Simulation summary

trigonal Pb3Sn3C4Ge2 in P3m1 (at a pressure of 1 GPa) was studied in HSE06, where its calculated band gap equals 0.0 eV.

Within RS-DDH, triclinic C6H10Cl4N4Sn in P-1 is found to have a calculated band gap of 3.7 eV.

rhombohedral Mg5Cd2S4Se3 in R3m was studied in HSE06, where its calculated band gap equals 2.4 eV.

Within HSE06, trigonal NbZrCAs in P-3m1 (P-3m1 atomic arrangement with 10% mixed pairs) is found to have a calculated band gap of 0.0 eV.

Within DD-r2SCANH, monoclinic C3BrN in P21/m (at a pressure of 2 GPa) is found to have a calculated band gap of 5.5 eV.

Within r2SCAN+rVV10, hexagonal Al3Pd2Hf3 in P-62m (-3% [1-100] uniaxial strain, lateral dimensions fixed) is found to have a calculated band gap of 0.0 eV.

cubic AlRhPtRu in F-43m (using the RuPtNiAl cell parameters) was studied in HSEsol, where its calculated band gap equals 0.0 eV.

orthorhombic CaSr2NP in Imma (using the Sr2CaNAs cell parameters) was studied in GGA-PBEsol, where its calculated band gap equals 0.5 eV.